First-principles data

r²SCAN gives V₂MoB₆ (space group P6/mmm) an average atomic basin volume of vanadium from Bader analysis of 8.1 Å3, an average atomic basin volume of molybdenum from Bader analysis of 11.3 Å3 and an average atomic basin volume of boron from Bader analysis of 7.6 Å3.

r²SCAN gives Tb₂Ni₂Zn (space group Immm) a ρλ along the worst axis of 22.0 ×10⁻¹⁶ Ω m².

r²SCAN+U predicts that CaCrF₅ (space group C2/c) has a bandgap pressure coefficient α_P of 20.8 meV/GPa, a calculated bandgap volume deformation potential α_V of -1.67 eV, a calculated direct-gap volume deformation potential a_V of -1.67 eV, a log-log slope of magnetic moment versus volume of 0.06 and a B of 80.5 GPa.

r²SCAN predicts that CaAl₂Ge₂ (space group P6₃/mmc) has a size of the Al NMR quadrupolar coupling C_Q of 0.493 MHz, a highest Al NQR frequency of 0.148 MHz, a V_zz at the Ge nucleus of 1.53 ×10²¹ V/m², a η of the EFG at Ge of 0.00, a size of the Ge NMR quadrupolar coupling C_Q of 7.26 MHz and a highest Ge NQR frequency of 1.21 MHz.

r²SCAN predicts that TaB (space group Cmcm) has an average atomic basin volume of tantalum from Bader analysis of 12.9 Å3 and an average atomic basin volume of boron from Bader analysis of 9.6 Å3.

r²SCAN+rVV10 predicts that CoRh₂Te₆ (space group C2/m) has a Co 3d orbital occupancy per atom of 8.0, a DOS-weighted average of E − E_F over occupied Co 3d states of -1.57 eV, a Rh 4d orbital occupancy per atom of 8.4, a DOS-weighted average of E − E_F over occupied Rh 4d states of -2.66 eV, a Te 5s orbital occupancy per atom of 1.8 and a DOS-weighted average of E − E_F over occupied Te 5s states of -11.52 eV.

r²SCAN predicts that Nb₂Fe₃Sn (space group P6₃/mmc) (remark: metallic, and in good metals electrons carry most of the heat) has a bulk-to-shear modulus ratio of 2.24, a longitudinal wave speed c_L of 5.40 km/s, a transverse sound velocity of 2.86 km/s, an average sound velocity of 3.19 km/s, a Debye temperature (Θ_D) of 384 K and a minimum lattice contribution to the thermal conductivity of 1.0 W m⁻¹ K⁻¹.

r²SCAN gives LaMg₄Al₂ (space group Cmmm) a stiffness matrix element C11 of 75.8 GPa, a stiffness matrix element C12 of 35.9 GPa, a stiffness matrix element C13 of 36.6 GPa, a stiffness matrix element C22 of 72.0 GPa, a stiffness matrix element C23 of 37.2 GPa and a stiffness matrix element C33 of 75.0 GPa.